Computed values

Formula  Symmetry  Theory  Site moments without the 4f moments of Ho and Tm (Ce) [μB]
TmHo2CeN4  P2/m, no. 10  r²SCAN  0.43